| Crystal | Symmetry | System | Method | Remark | Result |
|---|---|---|---|---|---|
| hydroxylated α-phase Al2O3(0001) with 15.3 bridging OH per nm², after adsorbing 0.7 HF per nm² | - | 1.37 nm² cell | RPBE//r2SCAN+rVV10 | a rebuilt layer, which a real surface needn't reach | vacuum potential energy step change from the unmodified surface, relative to the deep-slab potential 0.08 eV |
| 4H-SiC | - | O-for-C substitution, 4H polytype, charge +1, spin 1/2, on the hexagonal site of C, about Cs symmetry, nucleus: C with 4 Si at 1.85 to 1.88 Å, 1.85 Å from the atom with the most spin | hybrid DFT (HSE06) | - | carbon-13 contact hyperfine coupling 2.29 MHz; ¹³C anisotropic hyperfine parameter b (A∥ = a + 2b) 3.37 MHz; spin density integrated over the atom's Voronoi cell 0.037 electrons; site-projected net spin of p character (PAW sphere) 0.008 electrons |
| acid attack by aqueous H3O⁺ on the silicon nitride model cluster Si(NH2)3-NHSi(NH2)3 with hydrolysis of its Si–N bond | - | 3 further explicit waters, etchant at 1 mol/L, associative path | ωB97M-V/C-PCM//B3LYP-D4 | this method missed its lab check; probably overstates the barrier, as another protonated group would leave first; another path, with a much lower barrier, may be taken instead; ωB97M-V's Si-N barriers are far below those from measured etch rates | Δ‡G at 25 °C (greatest increase from the reactants or any preceding local minimum) 58.9 kJ mol⁻¹; base-10 logarithm of the per-bond Eyring rate in s⁻¹ at 25 °C and an etchant concentration of 1 mol L⁻¹ 2.5 |
| Si2N2O | Cmc21 | C on N's site next to interstitial H, charge 0, C1 symmetry, atom: the defect's C, with 1 H and 3 Si as neighbours | DFT (r2SCAN) | - | highest local vibrational mode (LVM) frequency with only this atom allowed to move 941 cm⁻¹; middle principal Einstein frequency of the atom with the rest of the lattice held fixed 901 cm⁻¹; Einstein wavenumber along the softest principal axis (all other atoms fixed) 897 cm⁻¹ |
| SiN(C(CH3)(NCH(CH3)2))(CH(CH3)2) surface species on (111)-oriented, Ni/Si-terminated NiSi | - | - | r2SCAN+rVV10//rev-vdW-DF2 | the same calculation in rev-vdW-DF2 missed its lab check | formation energy ΔE_f with respect to gaseous CH4, NH3, SiH4 and H2 4.76 eV |
| MoCp2 adsorbed on Mo/Si-terminated tetragonal MoSi2(110) | - | - | rev-vdW-DF2 | - | net atoms-in-molecules (AIM) charge of the adsorbate -0.20 e; ΔΦ_ads at an area of 1.61 nm² per adsorbate -0.54 eV; highest harmonic vibrational frequency of the adsorbate 3166 cm⁻¹ |
| rutile phase of TiO2 | - | (001) film at 0% biaxial strain, space group P42/mnm, the ideal rutile cell's axes a ≤ b, single domain at 0 K and fixed strain | DFT-LDA | the same calculation in r2SCAN+rVV10 missed its lab check; functionals disagree over twofold along one direction; undoped rutile TiO2 comes out much too soft | isotropic average of the static dielectric tensor 243; zero-frequency dielectric constant for E ⊥ film plane 336; static dielectric constant along a 196; total (electronic + ionic) dielectric constant along b 196; total (ionic + electronic) dielectric constant in the c direction 336 |
| a free-standing (-101) film of 8 cation layers cut from monoclinic (P21/c) Hf0.5Zr0.5O2 | - | Hf and Zr in alternate planes, with 2 × (O replaced by 2 F) on each face per 35 Å² cell | r2SCAN+rVV10 | not checked against measurements | mean nearest-neighbor cation–anion distance in cation layer 1 from the surface (two-face average) 2.052 Å; mean nearest-neighbor cation–anion distance in cation layer 2 from the surface (two-face average) 2.124 Å; mean nearest-neighbor cation–anion distance in cation layer 3 from the surface (two-face average) 2.131 Å; mean nearest-neighbor cation–anion distance in cation layer 4 from the surface (two-face average) 2.133 Å |
| BH2N(CH3)2* on W(110) | - | - | detailed balance with unit sticking on optB88-vdW//rev-vdW-DF2 | the same calculation in rev-vdW-DF2 missed its lab check on binding energies | desorption rate constant at 200 °C, log10(k/s⁻¹) -9.0; desorption rate constant at 300 °C, log10(k/s⁻¹) -4.3; desorption rate constant at 400 °C, log10(k/s⁻¹) -1.0 |
| Si | - | interstitial Al atom, charge +2, spin 1/2, about Td symmetry, nucleus: Si with 4 Si at 2.35 to 2.36 Å, 9.73 Å from the atom with the most spin, mean of 12 alike | hybrid DFT (HSE06) | the isotropic part lacks core polarization | A_iso(²⁹Si) -2.40 MHz; ²⁹Si anisotropic hyperfine parameter b (with A∥ = a + 2b) -0.27 MHz |
| gaseous NEt2 | - | name: diethylaminyl radical | ωB97M-V//ωB97X-D3(BJ) | - | weight of N-centered 2p orbitals in the relaxed anion's excess-electron orbital 75 %; weight of H-centered 1s orbitals in the relaxed anion's excess-electron orbital 22 %; root-mean-square radius of the excess electron's orbital at the optimized anion geometry 1.6 Å |
| gas-phase reaction Te(NEt2)2 → Te(NEt2) + NEt2 | - | - | ωB97M(2)//PBE0-D3(BJ) | not checked against measurements | BDE at 298 K 175.0 kJ mol⁻¹ |
| polar Pca2₁ phase of HfO2 with 6.25 cat.% Ti | - | (111) film at +2% biaxial strain, one quasi-random Hf30Ti2O64 cell | r2SCAN+rVV10 | - | average dynamical charge of Ti, Born (transverse) 5.25 e; average dynamical charge of Hf, Born (transverse) 5.23 e; average dynamical charge of O, Born (transverse) -2.61 e |
| a-In-Zn-O (cation ratio In:Zn = 2:1) | - | O atom (bonded to 2 In and 2 Zn; 3.09 Å from the defect) at an O vacancy holding two H (charge +2; as one H on metal and a hydroxyl; the missing O was bonded to 2 In and 2 Zn; nearest metals In at 2.0 Å, Zn at 2.1 Å, In at 2.7 Å, Zn at 3.3 Å and Zn at 3.4 Å) | LAK on r2SCAN geometries | such values missed their lab check; a learned potential made the glass | oxygen-17 quadrupolar coupling C_Q -1.75 MHz |
| Sn-O scission by HF(aq) in Sn(OH)3-OSn(OH)2CH3 (Sn-oxo resist cluster model) | - | 3 further explicit waters, etchant at 1 mol/L, a path on which the metal first binds the new group | PBE0-D3(BJ)/SMD//B3LYP-D4 | this method missed its lab check; the change with temperature is unreliable; rough, as its top isn't a saddle; the metal has fewer neighbors than in many solids, so may react far more easily than its film; the metal may hold too few waters; ωB97M-V's barriers on metals are below measured ones; forms with a further bridge, which can be much lower, were left out | base-10 logarithm of the per-bond Eyring rate in s⁻¹ at 80 °C and an etchant concentration of 1 mol L⁻¹ 7.9 |
| m-HfO2(001)/a-SiO2 heterostructure | - | O atom (bonded to 1 Si at 1.65 Å and 2 Hf at 2.11 to 2.37 Å; 1.6 Å from the defect's centre; 0.1 Å into the amorphous SiO2 from the interface) at an O vacancy with added 2 H (charge +2; 0.1 Å into the monoclinic HfO2 from the interface) in a stack | hybrid DFT (HSE06) | one small model of the interface | ground-state intrinsic atomic orbital charge q_IAO of O -0.88 e |
| 1,2,4-triazole adsorbed on bare TiN(100) | - | coverage 0.86 per nm², intact | r2SCAN+rVV10 | - | net QTAIM charge of the adsorbate -0.03 e; Δφ upon adsorption -0.02 eV |
| amorphous SiO2 with a surface OH density of 4.1 nm⁻² | - | B atom (bonded to 3 H, and to O of the surface) of intact adsorbed BH3, coverage 0.69 per nm² | HSE06 ΔSCF on r2SCAN+rVV10 geometries | not checked against measurements; one small patch, and a learned potential made the glass; the surface is metastable, as it has a lower form; at best metastable, as a reacted form is lower | B 1s binding energy shift relative to B bonded to 3 H in gas-phase BH3 -3.22 eV |
| Ga dangling bond with two As and one O back-bond near the Al2O3/cation-terminated In0.5Ga0.5As(001) interface | - | 0.5 Å into the In0.5Ga0.5As from interface 2, the lower cation-terminated (001) face of In0.5Ga0.5As against Al2O3, total charge +1, reaction: Ga-H + H in a bond of the channel → bare Ga + H2 | HISS | one path at one site in one model; the bonds that change differ from those named; not checked against measurements | activation energy of the forward reaction 0.98 eV; back-reaction barrier, E_b,rev 0.98 eV; reaction energy 0.00 eV |
| V_O defect in the interface region of a-SiO2 on a-InGaZnO4 | - | 2.2 Å into the amorphous InGaZnO4 from interface 1, total charge 0, reaction: the O vacancy + H2 → 2 H on its cations | RPBE | one path at one site in one model; may include a change elsewhere in the stack; not checked against measurements | activation energy of the forward reaction 0.67 eV; back-reaction barrier, E_b,rev 0.61 eV; reaction energy 0.06 eV |
| calcium- and tantalum-codoped wurtzite AlN, with 16.7% and 8.33% of cation sites occupied, respectively | - | stress-free, one quasi-random Al36Ca8Ta4N48 cell, single domain | DFT (r2SCAN) | the same calculation in r2SCAN+rVV10 missed its lab check | piezoelectric coefficient d33 9.7 pm/V; piezoelectric coefficient d31 -3.9 pm/V; piezoelectric coefficient d15 -4.4 pm/V; effective d33,f of a film clamped by its substrate, along c 6.28 pm/V |
| amorphous In-Ga-Zn-O (In:Ga:Zn = 1:4:1) | - | O atom (bonded to 3 Ga at 1.85 to 1.93 Å), defect-free, quenched sample 2 | LAK on r2SCAN geometries | such values missed their lab check; a learned potential made the glass | oxygen-17 quadrupolar coupling C_Q 3.99 MHz |
| polar o-phase of HfO2 (Pca2₁) | - | (001) film at +2% biaxial strain, single domain, axis 1 the long one and 3 along the polarization as counted from fluorite | DFT (r2SCAN) | not checked against measurements | clamped-film piezoelectric coefficient d33,f along the film normal -5.44 pm/V |
| reduced-density amorphous InGaZnO4 (ρ = 5.24 g cm⁻³) | - | O atom (neighbours Zn at 2.01 Å (which has 4 O), Zn at 2.01 Å (4 O), In at 2.15 Å (6 O), In at 2.24 Å (6 O); 2.38 Å from the defect) at an O vacancy (charge +2; the missing O was bonded to 2 In and 1 Zn; nearest metals In at 2.0 Å, In at 2.1 Å, Zn at 2.3 Å, Ga at 3.1 Å and Zn at 3.2 Å), 1 eV broadening, energy scale calibrated to ZnO's measured peak | r2SCAN with half a core hole | such values missed their lab check; a learned potential made the glass; includes a lasting rearrangement of the glass | O K-edge absorption onset at a cross section of 0.25 Mb 531.68 eV; centroid energy of the O K-edge absorption spectrum between 528 and 548 eV 538.39 eV; energy of the 1st of 3 peaks in the oxygen K-edge X-ray absorption spectrum 533.9 eV; O K-edge NEXAFS peak energy (2nd peak out of 3) 537.6 eV; O K-edge absorption peak energy (3rd of 3 peaks) 540.2 eV |